Computed values

| Crystal | Case | Functional | Remark | Result |
|---|---|---|---|---|
| bare Si(100), with buckled dimers (p(2×2)) | surface Si atom (bonded to 3 Si, and to Zr of the adsorbate; 0.2 Å below the adsorbate-free surface's top heavy atom; one of 2 alike) beside intact adsorbed ZrCl4, coverage 0.85 per nm² | HSE06 ΔSCF on r2SCAN+rVV10 geometries | its lab check passed, but had no case like this; partly dissociated, with a bond stretched by over 18%; at best metastable, as a reacted form is lower | core-level Si 2p3/2 binding energy (from the vacuum level of the adsorbate-free surface, calibrated to one measured line) 103.56 eV; core-level Si 2p3/2 binding-energy shift (relative to the substrate's own line) -0.73 eV |
| bare CoSi2(111) slab whose topmost trilayer is Si–Co–Si | surface Si atom (bonded to 3 Co and Si, and to O of the adsorbate; 1.3 Å below the adsorbate-free surface's top heavy atom) beside adsorbed atomic O, at a coverage of 0.91/nm² | r2SCAN ΔSCF on r2SCAN+rVV10 geometries | its lab check passed, but had no case like this; a bond of the surface opens | core-level Si 2p3/2 binding energy (from the Fermi level, calibrated to one measured line) 99.92 eV; core-level Si 2p3/2 binding-energy shift (relative to the substrate's own line) 0.53 eV; initial-state part of the Si 2p3/2 shift (relative to the substrate's own line) 0.39 eV; final-state (screening) part of the Si 2p3/2 shift (relative to the substrate's own line) 0.14 eV |
| silanol-terminated SiO2 (α-cristobalite, (101) face) with 4.9 single ≡Si–OH sites per nm² | Si atom (bonded to 2 H, and to O of the surface) of intact adsorbed SiH2, at a coverage of 0.61/nm² | r2SCAN ΔSCF on r2SCAN+rVV10 geometries | its lab check passed, but had no case like this; at best metastable, as a reacted form is lower | core-level Si 2p3/2 binding energy (from the vacuum level of the adsorbate-free surface, calibrated to one measured line) 106.05 eV; core-level Si 2p3/2 binding-energy shift (relative to the substrate's own line) -2.59 eV; initial-state part of the Si 2p3/2 shift (relative to the substrate's own line) -2.19 eV; final-state (screening) part of the Si 2p3/2 shift (relative to the substrate's own line) -0.40 eV |
| bare (010) surface of NiSi (space group Pnma, b < a and b < c) | surface Si atom (bonded to 4 Ni and Si, and to Cl of the adsorbate; 0.2 Å above the adsorbate-free surface's top heavy atom) beside reacted SiCl2 (split into ClSi (on Ni and Si) and Cl (on Si)), at a coverage of 0.89/nm² | PBEsol ΔSCF on r2SCAN+rVV10 geometries | its lab check passed, but had no case like this; the thin slab distorts; the surface is metastable, as it has a lower form; other products may be lower | core-level Si 2p3/2 binding energy (from the Fermi level, calibrated to one measured line) 100.10 eV; core-level Si 2p3/2 binding-energy shift (relative to the substrate's own line) 0.33 eV |
| (0001) face of beta-Si3N4 bearing 6.0 NH2 and 6.0 NH species per square nanometre | Si atom (in C4H12NSi; bonded to 2 H and N, and to N of the surface) of the adsorbed product of the step N-H* + SiH2(NHtBu)2 → N-SiH2(NHtBu)* + tBuNH2, at a coverage of 0.67/nm² | HSE06 ΔSCF on r2SCAN+rVV10 geometries | its lab check passed, but had no case like this; the product may have lower forms | core-level Si 2p3/2 binding energy (from the vacuum level of the adsorbate-free surface, calibrated to one measured line) 105.15 eV; core-level Si 2p3/2 binding-energy shift (relative to the substrate's own line) 0.47 eV |